DFT-PBEsol predicts that the SnS-type SiGeSeTe monolayer with an upper Si–Se sublayer and a lower Ge–Te sublayer (structural relaxation initialized in a polar state) (remark: not checked against measurements; the polarization's branch is taken from another method; another form is lower than the polar one) has an in-plane dipole moment per unit area (2D polarization) of 366 pC/m and an effective charge from the dipole moment per metal atom divided by its polar displacement of 6.0 e.
DFT-PBEsol gives VAl3 (vanadium trialuminide) in I4/mmm (D0₂₂-type, tensile strain along [110] with all other stress components relaxed) a true axial stress σ_t under 15% tensile strain of 23.3 GPa, a true axial stress σ_t under 17.5% tensile strain of 24.1 GPa, a true axial stress σ_t under 20% tensile strain of 24.0 GPa and a true axial stress σ_t under 22.5% tensile strain of 22.5 GPa.
DFT (r2SCAN) predicts that B on La's site in rhombohedral LaAlO3 in R-3c has a net atomic charge of B from Bader analysis, defect charge state 0 of 2.39 e and a net atomic charge of B from Bader analysis, defect charge state -2 of 0.86 e.
ωB97M(2) with measured sublimation enthalpies and rev-vdW-DF2's formation energy of the solid predicts that the reaction CoCp2(g) + 10/3 SiH2Cl2(g) → CoSi2(s) + 2/3 CpH(g) + 4/3 SiHCl3(g) + 10/3 C2H2(g) + H2(g) + 8/3 HCl(g) (remark: the same calculation in ωB97M-V missed its lab check) has a ΔH_r at 298 K of 7.43 eV.
HISS gives a Si vacancy near the Si(001)/pseudomorphic Ge interface (site with 4 bonded Si neighbours, 2.1 Å into Si from interface 1) (remark: one site in one model; one charge is only metastable; the defect moves or rebonds away from this site; a nearby site is lower; the same calculation in HSE06 missed its lab check) an ε(-1/-2) − E_VBM, Ge of 0.47 eV.
LC-ωPBE-D3(BJ)/SMD//B3LYP-D4 gives the aqueous cleavage of the Si-H bond of SiH(SiH3)2-H (a cluster model of silicon) by HF (6 further explicit waters, etchant at 1 mol/L, associative path) (remark: this method missed its lab check) an effective activation Gibbs energy at 25 °C (maximum rise above the lowest preceding minimum, reactants included) of 87.0 kJ/mol and a per-bond log10 TST rate (rate in s⁻¹) for 1 M etchant at T = 25 °C of -2.4.
r²SCAN+rVV10 gives the reaction HBr(g) → Br(surface) + 1/2 H2(g) on Br/ZrN(100) with 14.3 Br atoms nm⁻² adsorbed on the originally clean surface (0.84 nm² slab cell) (remark: not checked against measurements; a rebuilt layer, which a real surface needn't reach; its electronic state is in doubt) a mean differential reaction energy over the range from zero to this coverage of -1.51 eV.
LDA on rescaled PBEsol geometries predicts that a single B-step kink (close-packed step, triangular microfacet) on (111) of Rh (elemental rhodium) in Fm-3m (from the unreconstructed (17 19 9) vicinal surface, kink spacing 12.0 Å, terrace width 7.7 Å) (remark: the same calculation in r2SCAN+rVV10 missed its lab check) has an E_kink of 300 meV, a mean thermal kink spacing x_0 (independent-kink estimate, 25 °C) of 16000 nm, a mean thermal kink spacing x_0 (independent-kink estimate, 200 °C) of 210 nm and a mean thermal kink spacing x_0 (independent-kink estimate, 400 °C) of 24 nm.
optB88-vdW//rev-vdW-DF2 predicts that the reaction MoCp(CO)2(NO)* → MoCp(CO)2* + NO* on Mo(321) precovered with 1.8 (Cp) per nm² (slab cell with a surface area of 1.67 nm²) (remark: the same calculation in rev-vdW-DF2 missed its lab check on clean surfaces' barriers; an adsorbed state may be short-lived; the saddle has no imaginary mode on a rigid slab) has an energy barrier for the surface reaction from the adsorbed initial state of 0.94 eV.
r²SCAN ΔSCF on r²SCAN+rVV10 geometries gives a Si atom (bonded to 2 H and 2 N, and to 3 Ru of the surface) of intact adsorbed SiH2(NEt2)2 on Ru(0001), with a full layer of H in fcc hollows (coverage 0.63 per nm²) (remark: its lab check passed, but had no case like this; at best metastable, as a reacted form is lower) a Si 2p3/2 binding energy (referenced to the Fermi level, calibrated to one measured line) of 100.62 eV.
r²SCAN ΔSCF on r²SCAN+rVV10 geometries gives a C atom (in CO; bonded to O, and to Al of the surface; one of 2 alike) of the adsorbed product of the step W(CO)5* → W(CO)4* + CO* (earlier: W(CO)6 dissociates at its bond to CO) on bare Al(111) slab (θ = 0.91 nm⁻²) (remark: its lab check passed, but had no case like this; the product may have lower forms) a C 1s binding energy (referenced to the Fermi level, calibrated to one measured line) of 285.79 eV.
binary-encounter-Bethe (BEB) theory on G0W0 levels//ωB97X-D3(BJ) predicts that gaseous ZnH2 (name: zinc dihydride) (remark: this method missed its lab check) has a total electron-impact ionization cross section at the peak of 4.09 Å².
LAK on r²SCAN geometries gives an O atom (bonded to 1 In and 3 Zn; 3.98 Å from the defect) at interstitial H (charge -1; as H on metal; nearest metals Zn at 1.7 Å, Zn at 1.8 Å, In at 2.9 Å, Zn at 3.0 Å and Zn at 3.2 Å) in amorphous In-Zn oxide (In:Zn = 1:2) (remark: such values missed their lab check; a learned potential made the glass; usually not the lowest form at this charge; the sign means little, as η is near 1) a ¹⁷O quadrupole coupling C_Q (eQV_zz/h) of 1.24 MHz.
r²SCAN+rVV10 gives a single Zr adatom on bare TiC(100) (remark: this method missed its lab check on metal adatoms) an energy change on adsorbing an isolated atom on the surface (negative if bound) of -4.610 eV.
RPBE on r²SCAN geometries gives an Si atom occupying an Ru site in amorphous Ru80P20 (averaged over the different sites) (remark: the same calculation in r2SCAN missed its lab check; a learned potential made the glass; sites were chosen for an easy hop of the host's atom) a vacancy-mechanism activation energy referenced to Ru self-diffusion, ΔE_m − E_b with E_b positive for attraction of -0.46 eV.
DFT (r2SCAN) gives an O atom (bonded to 1 In, 1 Ga and 2 Zn; 3.26 Å from the defect) at an O vacancy holding two H (charge 0; as two H on metals; the missing O was bonded to 2 In, 1 Ga and 1 Zn; nearest metals Zn at 1.7 Å, Ga at 2.0 Å, In at 2.8 Å, In at 2.8 Å and In at 3.2 Å) in amorphous oxide with a metal composition of In:Ga:Zn = 3:2:1 (remark: not checked against measurements; a learned potential made the glass; includes a lasting rearrangement of the glass; with the core hole its sign may differ) an initial-state oxygen 1s core-electron binding energy minus its mean value in the film without defects of 0.74 eV and an O 1s binding energy shift in the initial-state approximation, relative to the same atom without the defect of 0.23 eV.